OFR2 run on TiRu5Al4 in P4/mmm finished: D(E) averaged from about 0.2 eV below to about 0.2 eV above E_F = 0.726 states/eV per atom
BEEF-vdW run on NbPtSi in Pnma, (010) slab, 5.7 Å thick layer finished: D(E) averaged from about 0.2 eV below to about 0.2 eV above E_F = 0.837 states/eV per atom
HSE06 run on Ti6In2N in P-3m1, (10-10) slab, 5.1 Å thick layer finished: D(E) averaged from about 0.2 eV below to about 0.2 eV above E_F = 0.888 states/eV per atom
r2SCAN+rVV10 run on LaZn2As2 in P-3m1 finished: D(E) averaged from about 0.2 eV below to about 0.2 eV above E_F = 0.359 states/eV per atom
HSE06 run on trigonal BaSi2 in P-3m1 finished: D(E) averaged from about 0.2 eV below to about 0.2 eV above E_F = 0.205 states/eV per atom, mean Fermi speed = 6.731 10⁵ m/s
HSEsol run on SrRhBi in P21/m, (010) slab, 4.5 Å thick layer finished: D(E) averaged from about 0.2 eV below to about 0.2 eV above E_F = 0.735 states/eV per atom
HSE06 run on TiAl5 in C2/m, (010) slab, 17.1 Å thick layer finished: D(E) averaged from about 0.2 eV below to about 0.2 eV above E_F = 0.400 states/eV per atom
HSE06 run on CrV2MoN4 in P3m1, (11-20) surface, 4.1 Å film finished: D(E) averaged from about 0.2 eV below to about 0.2 eV above E_F = 0.440 states/eV per atom
r2SCAN run on SrRh2B2 in Fddd, (010) surface, 7.0 Å film finished: D(E) averaged from about 0.2 eV below to about 0.2 eV above E_F = 0.379 states/eV per atom
HSE06 run on Ag8Zn2Ga in C2/m, (001) slab, 12.2 Å thick layer finished: D(E) averaged from about 0.2 eV below to about 0.2 eV above E_F = 0.307 states/eV per atom
HSE12s run on Ba2In3Bi2 in C2/m, (100) slab, 11.5 Å thick layer finished: D(E) averaged from about 0.2 eV below to about 0.2 eV above E_F = 0.454 states/eV per atom
PBEsol run on ZrPtPd2 in Cmcm, (001) surface, 6.9 Å film finished: D(E) averaged from about 0.2 eV below to about 0.2 eV above E_F = 0.432 states/eV per atom